Calculated properties

PBEsol gives La₂CoO₄ (I4/mmm) (+1.2% biaxial strain in the (001) plane) a net magnetic moment μ of 0.24 μB/atom.
r2SCAN gives Fe₅PtNi₄ (P4/mmm) (+5.4% shear strain between [100] and [001]) an electronic density of states near the Fermi level (within about 0.2 eV) of 0.605 states/eV per atom, a spin polarization near E_F of -53.63 % and a max. atomic spin moment m_s of 2.986 Bohr magnetons.